Crystal & Space group & Case & Functional & Remark & net magnetization [μB per atom] \\
\hline
Ni$_{4}$Pd$_{3}$Fe & I4/mmm & - & PBEsol+SOC & - & 0.80 \\
Mn3GeSn2 & P6/mmm & spins alternating (0001) planes & DFT (PBEsol) & - & 0.00 \\
CrCsO₂ & Fd3̄m, cubic & - & DFT-LDA & - & 0.75 \\
BiFeO$_{4}$ & I4$_{1}$/a & at 3 GPa & HSE06 hybrid DFT & doubtful: the run may have ended in a false, metastable or unconverged electronic or spin state & 0.51 \\